Simulation summary

At the DFT (r2SCAN) level, Zr₅FeBi₃ [P-62m, no. 189] shows a states at Fermi level with spin-orbit coupling of 0.53 per eV per atom.
At the DFT (r2SCAN) level, Y₂NiAu₃Al₄ [P-4m2, no. 115] shows a formation energy of -0.73 eV/atom.
According to DFT (r2SCAN), Sr3Pd2O6 [C2/c] has a distance to the next valence band of 0.06 eV.
According to r2SCAN+rVV10, Ba2RhAs [Amm2] has a volume of 29.8 Å³/atom.
At the DFT (r2SCAN) level, Cu₆AlSn [Pmm2, no. 25] shows a wavelength (dip in reflectance) of 560 nm and a reflectance (dip in reflectance) of 31 %.
According to r2SCAN shifted to the HSE06 gap, CaEu₂B₁₀O₁₉ [C2, no. 5] has a refractive index at 589 nm (at 28° from a) of 1.77, a refractive index at 589 nm (along b) of 1.82 and a refractive index at 589 nm (at 29° from c) of 2.07.
According to DFT (r2SCAN), Hf₂Ni₄ZnIn [P-3m1, no. 164] has a formation energy of -0.40 eV/atom.
According to DFT (r2SCAN), BaSr7 [Fm-3m] has a shear modulus of 6.5 GPa, a Young's modulus of 16.5 GPa, a Poisson ratio of 0.26, a density of 2.66 g/cm³, a hydrostatic bulk modulus of 11.5 GPa and a universal anisotropy index of 3.7.
According to DFT (r2SCAN), BaB2Se6 [Cmce] has a hole mass (along c) of 0.51 m_e, a hole mass (along a) of 0.86 m_e and a hole mass (along b) of 1.4 m_e.
According to DFT (r2SCAN), Zr₂Cu₃Zn [P6₃/mmc, no. 194] has a site moments (Zr) of 0.58 μB and a site moments (Cu) of 0.06 μB.
At the r2SCAN + SOC level, Mn₂In₂O₇ [Fd-3m, no. 227] shows an orbital moments (spins along a, Mn) of -0.014 μB.
According to r2SCAN+rVV10, V₇Te₁₂ [C2/m, no. 12] has a formation energy of -0.43 eV/atom.